Formula  Space group  Functional  Remark  top zone-centre optical mode [cm⁻¹]
ZrTaSi  I4/mmm  DFT (PBEsol)  without LO-TO splitting  355
Ba-Pd-Zn compound BaPdZn2  #63  SevenNet-0 (machine-learned potential)  doubtful: it relaxed to a cell whose proportions differ from the given one's by over 8%; without LO-TO splitting  166